{"compound": "La2SiO5(−101) with a Pd(001) overlayer", "method": "r²SCAN+rVV10", "interfacial separation [Å]": 1.70}
{"compound": "Ni(111) on LaInO3(010) (orthorhombic perovskite structure)", "method": "r²SCAN+rVV10", "remark": "the interface didn't stay intact", "interfacial separation [Å]": 1.39}
{"compound": "CaMoO4(001) with an Ag(001) overlayer", "method": "r²SCAN+rVV10", "interfacial separation [Å]": 2.38}
{"compound": "polar orthorhombic hafnia-structured HfO2(210) with a Na(110) overlayer", "method": "r²SCAN+rVV10", "interfacial separation [Å]": 1.73}
{"compound": "YF3(001) with a CoAl(110) overlayer", "method": "r²SCAN+rVV10", "interfacial separation [Å]": 2.09}
{"compound": "tetragonal zirconia-structured HfO2(001) with a Ga(010) overlayer", "method": "r²SCAN+rVV10", "interfacial separation [Å]": 1.67}
{"compound": "Bi(0001) on ZnO(11−20) (wurtzite structure)", "method": "r²SCAN+rVV10", "interfacial separation [Å]": 2.39}
{"compound": "Rh(111) on GaPO4(01−12) (berlinite structure)", "method": "r²SCAN+rVV10", "interfacial separation [Å]": 2.03}
{"compound": "Tl(0001) on Ca-ended CaZrO3(010) (orthorhombic perovskite structure)", "method": "r²SCAN+rVV10", "interfacial separation [Å]": 2.77}
{"compound": "LiGaO2(010) with a Rh(111) overlayer", "method": "r²SCAN+rVV10", "interfacial separation [Å]": 1.86}
{"compound": "Ag(111) on KTaO3(110) (cubic perovskite structure)", "method": "r²SCAN+rVV10", "interfacial separation [Å]": 2.08}
{"compound": "BaF2(111) with a Pd(111) overlayer", "method": "r²SCAN+rVV10", "interfacial separation [Å]": 2.35}